Calculated properties

wurtzite indium antimonide [P6₃mc], (10-10) slab, film 4.0 angstroms in thickness; DFT (LDA) (remark: doubtful: it includes the strain energy of another functional's geometry); surface energy σ 0.4 J/m²
monoclinic Pb₂Be₂MgS₅ [C2/m], (100) slab, film 12.9 angstroms in thickness; DFT-r2SCAN (remark: doubtful: it includes the strain energy of another functional's geometry); surface energy σ 0.1 J/m²
orthorhombic hafnium digermanide [Cmcm], (001) slab, film 5.6 angstroms in thickness; vdW-DF (remark: doubtful: it includes the strain energy of another functional's geometry); surface energy σ 1.0 J/m²
orthorhombic Sc₅InN₆ [Cmmm], (010) slab, film 13.7 angstroms in thickness; DFT-PBE; surface energy σ 1.1 J/m²
orthorhombic tungsten diphosphide [Cmc2₁], (010) slab, film 22.3 angstroms in thickness; BLYP; surface energy σ 1.0 J/m²
monoclinic InGaO3 [C2/m], (100) surface, 12.7 Å film; SevenNet-l3i5 (machine-learned potential); surface energy σ 0.4 J/m²
θ-alumina [C2/m], (001) slab, film 16.4 angstroms in thickness; PET-MAD-S 1.6 (machine-learned potential); surface energy σ 1.7 J/m² [experiment: Al2O3 (phase not stated): mean surface energy 0.905 J/m² (polycrystal)]
In2GaP2As [Imm2], (010) surface, 18.3 Å film; DFT (LDA); surface energy σ 0.8 J/m²
rhombohedral BeSnAs₂ [R3m], (11-20) slab, film 8.0 angstroms in thickness; SCAN (remark: doubtful: it includes the strain energy of another functional's geometry); surface energy σ 0.7 J/m²
tetragonal gallium antimonide [I-4m2], (100) slab, film 13.6 angstroms in thickness; DFT (LDA) (remark: doubtful: it includes the strain energy of another functional's geometry); surface energy σ 0.6 J/m²
AgInSe2 [P4/nmm], (100) surface, 5.9 Å film; PBE+D3(BJ) (remark: doubtful: it includes the strain energy of another functional's geometry); surface energy σ 0.7 J/m²
monoclinic CoNi₂Al₃ [P2₁/m], (010) slab, film 6.0 angstroms in thickness; PET-OMat-S (machine-learned potential); surface energy σ 1.7 J/m²
YSi2 [P6/mmm], (11-20) surface, 6.1 Å film; PET-MAD-S 1.6 (machine-learned potential); surface energy σ 0.8 J/m²
L11 NiCu, (10-10) slab, film 5.7 angstroms in thickness; SevenNet-l3i5 (machine-learned potential); surface energy σ 1.8 J/m²
rhombohedral copper indium oxide [R3m], (11-20) slab, film 3.5 angstroms in thickness; DFT-PBEsol (remark: doubtful: it includes the strain energy of another functional's geometry); surface energy σ 0.6 J/m²
trigonal Si₂CGe [P3m1], (11-20) slab, film 5.1 angstroms in thickness; DFT-PBEsol; surface energy σ 0.7 J/m²